Calculated properties

| compound | space group | functional | formation energy [eV atom⁻¹] |
|---|---|---|---|
| ZrNbAs (zirconium niobium arsenide) | I4/mmm | DFT-r2SCAN | -0.95 |
| Ba-Cu compound BaCu | P6₃/mmc | DFT-r2SCAN | -0.04 |